Computed values

Q: What does HSE06 give for MnCo6P4 (manganese cobalt phosphide) (P-6m2)?
A: The electronic density of states near the Fermi level (within about 0.4 eV) is 0.228 states/eV per atom, the spin polarization around the Fermi energy is 40.19 % and the maximum spin magnetic moment on a single atom is 4.250 Bohr magnetons.

Task: estimate the PBEsol result for Re substituting for Sn in Cu2SnTe3 (Cm) (1 in 5).
Answer: electronic density of states near the Fermi level (within about 0.4 eV) 0.253 states/eV per atom

Q: What does rev-vdW-DF2 give for Mn4BrClI10 (Imm2)?
A: The electronic density of states near the Fermi level (within about 0.4 eV) is 0.628 states/eV per atom, the spin polarization around the Fermi energy is 71.74 % and the maximum spin magnetic moment on a single atom is 3.717 Bohr magnetons.

Q: What does optB88-vdW give for Ti10VSb5 (titanium vanadium antimonide) (C2)?
A: The electronic density of states near the Fermi level (within about 0.4 eV) is 1.058 states/eV per atom.

Q: What does r2SCAN+SOC give for a neutral Ga vacancy (V_Ga) (5-fold site) in Ba2Zn4Ga3Si (barium zinc gallium silicide) (P-4m2) (30-atom cell)?
A: The electronic density of states near the Fermi level (within about 0.4 eV) is 0.420 states/eV per atom.

Q: What does r2SCAN give for La at a substitutional site (La_W) (12-fold site) in A15 W (12.5% La)?
A: The electronic density of states near the Fermi level (within about 0.4 eV) is 0.876 states/eV per atom.

Q: What does HSE06 give for WSnTe4 (tungsten tin telluride) (P1)?
A: The electronic density of states near the Fermi level (within about 0.4 eV) is 0.440 states/eV per atom.

Q: What does MS-B86bl give for a substitutional Ag impurity at the Ni site (Ag_Ni) (site 3 of 4) in Fe3Co2Ni7 intermetallic (Pm) (1 in 14)?
A: The electronic density of states near the Fermi level (within about 0.4 eV) is 0.592 states/eV per atom, the spin polarization around the Fermi energy is -46.86 %, the total spin magnetic moment of the cell is 32.86 Bohr magnetons and the maximum spin magnetic moment on a single atom is 2.977 Bohr magnetons.